formula & symmetry & method & remark & result \\
\hline
monoclinic Ba5SrO6 & C2/m, monoclinic & r²SCAN & - & energy of formation -2.78 eV/atom \\
orthorhombic Cd2ZnS3 & Imm2, orthorhombic & HSE06 & - & net moment 0.00 μB/atom \\
BaGd2S4 & Pnma & Boltzmann equation in the hybrid HSE06 & without scattering by spins & ratio of the best direction's lattice thermal conductivity to the worst's at 300 K by the Boltzmann equation in HSE06 2.31; lattice thermal conductivity in HSE06 at 300 K in the worst direction 1.74 W/(m K); mean lattice thermal conductivity at 300 K by the Boltzmann equation in HSE06 2.62 W/(m K) \\
Cs4V2O7 & C2/m & r²SCAN+U & - & shear modulus 15 GPa; Young's modulus 39 GPa \\